tetragonal Ta2Pt9Al (P4/mmm) by AM05 -> density of states N(E) averaged over approximately EF ± 0.4 eV 0.654 states/eV per atom
orthorhombic Sr4AuZn3 (Pmm2), palladium incorporated on the gold sublattice, 1/4 substitution by HSE03 -> density of states N(E) averaged over approximately EF ± 0.4 eV 0.682 states/eV per atom
tetragonal YFeCrSi2 (I-4m2) by PET-OMat-S (machine-learned potential) -> volume 16 Å3/atom
InAl2P2As, (100) film, around 8 Å in thickness, indices relative to the ordered structure's axes, outermost As exchanged for N by sX-LDA -> calculated band gap 0.7 eV